According to transition-state theory on rev-vdW-DF2//r2SCAN+rVV10, the reaction [C2H5S]* + MoCl5 → Cl* + [C2H5S]MoCl4* at a full inhibitor layer of ethanethiol (bound by EtSH → C2H5S* + ½ H2; 5.0 per nm²) on bare TiN(100) (1.78 nm² cell, gas at 10 Pa) (remark: not checked against measurements; from a constrained structure, not a true saddle; its electronic state is in doubt; no saddle was found; the adsorbed precursor is ionized, so this holds only at about one per cell; with estimated vibrations) has a log10(forward TOF / s⁻¹) at 400 °C, without the back reaction of 4.1. At the r2SCAN+rVV10 level, the reaction [C2H6N]* + Ru(tmm)(CO)3 → [C2H6N]Ru(tmm)(CO)2* + CO (Ru(tmm)(CO)3 = tricarbonyl(trimethylenemethane)ruthenium) at a full inhibitor layer of (dimethylamino)trimethylsilane (bound by SiMe3(NMe2) → SiC3H9* + C2H6N*; 0.8 per nm²) on clean a-HfO2 surface (simulation cell cross-section 1.19 nm²) (remark: an unconfirmed saddle; one patch of a glass that a learned potential made) shows a d(Ru–N) of the reacting pair at the TS of 3.26 angstrom and a d(Ru–C) of the reacting pair at the TS of 2.99 angstrom. According to transition-state theory on r2SCAN+rVV10, the reaction Ru(EtCp)2 → C14H17Ru* + H* (by C-H scission; Ru(EtCp)2 = bis(ethylcyclopentadienyl)ruthenium) at a full inhibitor layer of (dimethylamino)dimethyl(octyl)silane (bound by SiMe2(nOct)(NMe2) → SiC12H28N* + ½ H2; 1.9 per nm²) on Ru (0001), bare (1.57 nm² slab cell, gas phase at 10 Pa) (remark: not checked against measurements; with estimated vibrations) has an Arrhenius parameter Ea for the rate constant from the adsorbed state at 250 °C of 0.84 eV, a log10 A (s⁻¹), reaction from the adsorbed state, 250 °C of 12.8, a log10 of the first-order rate constant for reaction of the adsorbed species, in s⁻¹, at 250 °C of 4.7, a decadic logarithm of the reverse reaction rate constant, k in s⁻¹, at 250 °C of 6.4 and a log10 of the reaction probability per impingement at T = 250 °C of -4.5. At the r2SCAN+rVV10 level, the reaction C8H17S* → C8H17* + S* at a full inhibitor layer of 1-octanethiol (bound by OctSH → C8H17S* + ½ H2; 6.1 per nm²) on W (110), bare (simulation cell cross-section 1.48 nm²) (remark: this method missed its lab check on layers' densities and losses) shows a kinetic barrier of 0.70 eV.